AgAlS2 (P3m1), C substituting for S (4-fold site), 1 in 18 | AM05 (remark: doubtful: it includes the strain energy of another functional's geometry) | ΔE_sub 5.60 eV
Ba3MoO6 (R-3) | HISS | calculated widest gap in the density of states around EF 4.468 eV | calculated gap between the highest occupied and lowest unoccupied levels 4.468 eV
MnZnFe4O8 (F-43m), neutral H interstitial, 28-atom cell | DFT (PBEsol) | DOS within ~0.4 eV of EF 0.627 states/eV per atom | spin polarization ratio near the Fermi energy -74.19 % | total spin moment per cell 19.01 μB | highest spin magnetic moment among all atomic sites 3.617 μB
monoclinic MnPd10 (C2/m) | r2SCAN meta-GGA | unit-cell parameter a 14.10 Å | length of lattice vector b 3.902 Å | c lattice constant 6.188 Å | mass density 11.32 g/cm³ | average nearest-neighbor distance 2.739 Å | conventional-cell β 105.2 °
orthorhombic Ru2Sn3Pb (Fmm2) | HSE06 hybrid DFT | bulk modulus K 130 GPa
tetragonal BaCuCrAs2 (I-4m2) | HSE06 hybrid DFT | net magnetic moment μ 0.60 Bohr magnetons per atom
Ti5Ru4Ga (P4/mmm), neutral Ru vacancy (site 1 of 2), 40-atom cell | HSE06 hybrid DFT | DOS within ~0.4 eV of EF 0.337 states/eV per atom
orthorhombic La2NiSn4(010) surface (Amm2), t_film = 11.3 Å | SOGGA | DOS within ~0.2 eV of EF 0.818 states/eV per atom
monoclinic La2CoAg(010) surface (P2_1/m), t_film = 11.1 Å | mBEEF | DOS within ~0.2 eV of EF 0.896 states/eV per atom
Sr2Ga2Ge (C2/m), (010) surface, 8.4 Å film | vdW-DF-cx | workfunction 2.76 eV
hexagonal TiZnGa(11-20) surface (P-6m2), t_film = 12.5 Å | HSEsol | workfunction 4.74 eV
cubic Na2LiCoH6(110) surface (Fm-3m), t_film = 9.9 Å | r2SCAN meta-GGA | ionization energy 4.72 eV
Sc3AlO (Pm-3m), Ga substituting for Al, 1 in 8 | DFT (PBEsol) | DOS within ~0.4 eV of EF 0.638 states/eV per atom
monoclinic MgBeZn2Te4 (Pm) | DFT (PBEsol) | mass density 5.064 g/cm³ | average nearest-neighbor distance 2.557 Å | unit-cell parameter a 6.101 Å | length of lattice vector b 4.247 Å | c lattice constant 8.535 Å | conventional-cell β 90.03 °
orthorhombic TaVO5 (Pnma), point defect Bi_V, 1 in every 4 substituted | TPSSh | calculated widest gap in the density of states around EF 2.735 eV | calculated gap between the highest occupied and lowest unoccupied levels 2.735 eV
tetragonal Ti2NbGe2(100) surface (P4/mbm), t_film = 10.2 Å | DFT (PBEsol) | DOS within ~0.2 eV of EF 0.860 states/eV per atom
ScCoGe, (10-10) slab, ca. 11 Å thick, in the ordered crystal's own setting | PBEsol+DMFT | calculated band gap 0.00 eV
tetragonal V5MnSi2 (P-4m2), neutral vanadium-on-Mn antisite, simulation box of 32 atoms | HSEsol | DOS within ~0.4 eV of EF 0.639 states/eV per atom
orthorhombic Sr2Cu4GeAs3 (C222), point defect La_Sr, 1 in every 6 substituted | MACE-MPA-0 (machine-learned potential) | ΔE_sub -0.78 eV
rhombohedral RbCaCl3 (R3c) | r2SCAN meta-GGA | unit-cell parameter a 7.602 Å | c lattice constant 18.20 Å
tetragonal NaBa2O6I (I4/mmm), point defect S_O, 1 in every 18 substituted | WC (remark: doubtful: it includes the strain energy of another functional's geometry) | ΔE_sub 3.06 eV
hexagonal W3VSe8 (P-6m2), point defect I_Se (site 3 of 4), 1 in every 24 substituted | DFT-LDA (remark: doubtful: it includes the strain energy of another functional's geometry) | ΔE_sub 0.92 eV
rhombohedral Au2SnSb (R3m) | MACE-MPA-0 (machine-learned potential) | E_f -0.08 eV atom⁻¹
TaW (P4/nmm), Pb substituting for Ta, 1 in 16 | TM (remark: doubtful: it includes the strain energy of another functional's geometry) | ΔE_sub 2.28 eV
Hf4Zr11MoC8N8 (Fmm2) | SG4 | DOS within ~0.4 eV of EF 0.267 states/eV per atom
Sc5ZrAu4 (P4/mmm), (101) surface, 9.8 Å film | mBEEF (remark: doubtful: it includes the strain energy of another functional's geometry) | γ_surf 1.55 J/m²
ε-TaN(10-10) surface (P-62m), t_film = 12.0 Å | r2SCAN meta-GGA | workfunction 4.58 eV; vs lab value: TaN (phase not stated): work function = 4.3 eV (film, approximate, gate metal)
trigonal TiVN (P3m1) | DFT (PBEsol) | elastic stiffness c13 109.9 GPa | elastic stiffness c33 457.7 GPa | elastic stiffness c44 95.96 GPa | Hill-averaged Poisson ratio 0.266 | speed of sound (longitudinal, polycrystalline) 8.355 km/s | isotropic aggregate VS 4.718 km/s
cubic HfTaFe4 (F-43m), neutral point defect Va_Ta, supercell size: 24 atoms, reference: pure elements | HSE06 hybrid DFT (remark: doubtful: it includes the strain energy of another functional's geometry) | E_form 3.23 eV
hexagonal ScCu5 (P6/mmm), point defect Pd_Cu (6-fold site), doped with 6.67% palladium | DFT (PBEsol) | DOS within ~0.4 eV of EF 0.544 states/eV per atom
rhombohedral Sc4Ru3Ga (R-3m), neutral point defect Ru_Sc (next to 1 Ga, 7 Ru and 6 Sc), simulation box of 32 atoms | r²SCAN-L | DOS within ~0.4 eV of EF 0.559 states/eV per atom
lambda-MnO2, neutral point defect F_i, simulation box of 24 atoms | GAM (remark: not the ground state) | total spin moment per cell 25 μB | highest spin magnetic moment among all atomic sites 3.178 μB